* RhIr2S4 [C2/m]: r2SCAN+rVV10 shear modulus of elasticity 89 GPa, modulus of elasticity in tension 230 GPa
* wurtz-kesterite Li$_{2}$ZnSnS$_{4}$: r²SCAN shear modulus of elasticity 20 GPa, modulus of elasticity in tension 52 GPa
* Pt15Zn13Al4 [P4mm]: r²SCAN shear modulus of elasticity 66 GPa, modulus of elasticity in tension 177 GPa
* Cd2GaTaN4 [I-42m]: r²SCAN shear modulus of elasticity 53 GPa, modulus of elasticity in tension 143 GPa